{"compound": "bare monoclinic HfO2(001)", "system": "surface Hf atom (bonded to 6 O; 0.8 Å below the adsorbate-free surface's top heavy atom) beside intact adsorbed BF3, coverage 0.95 per nm²", "method": "r²SCAN on r²SCAN+rVV10 geometries", "remark": "the surface is metastable, as it has a lower form; partly dissociated, with a bond stretched by over 18%; at best metastable, as a reacted form is lower; a bond of the surface opens", "Bader charge of Hf (ground state) [e]": 2.66, "Bader charge of Hf (with the core hole, counting its charge) [e]": 2.80}